Computed values

Within r2SCAN meta-GGA, EuInN (Cmcm) is found to have a net spin moment of 2.32 μB/atom.
Cs3Te2S (P-62m) was studied in r²SCAN+rVV10, where its net spin moment equals 0.00 μB/atom.